Simulation summary

Formula; Space group; System; Method; Remark; Result
Ag6SiO4(SeO4); I4_1/amd; Al_Si center; r²SCAN with HSE06 band edges; -; "number of unpaired electrons (q = 0) 1; number of unpaired electrons (q = -1) 0.00"
Tb(HCO2)3; R3m; (11-20)-oriented surface, terminated by O over H, C and O, from the bulk band edges; HSE06; 4f levels left out; electron affinity (EA) 1.63 eV